| Formula | Symmetry | Theory | Net magnetic moment [μB/atom] |
|---|---|---|---|
| C$_{2}$H$_{12}$Cl$_{4}$N$_{4}$O$_{2}$OsS$_{2}$ | P$\bar{4}$, no. 81 | r²SCAN+rVV10 | 0.0 |
| Hf$_{2}$NiPt$_{9}$ | P4/mmm, no. 123 | r2SCAN | 0.0 |